First-principles data

optB88-vdW//rev-vdW-DF2 run on reaction Ir(EtCp)(cod)* + O* → Ir(cyclo[CCH2CH2CHCHCH2CH2CH])(EtCp)* + OH* on Ir(100), cod: 1,5-cyclooctadiene (remark: the same calculation in rev-vdW-DF2 missed its lab check; a lower minimum lies just before the saddle) finished: ΔE‡ from the separately adsorbed reactants = 1.82 eV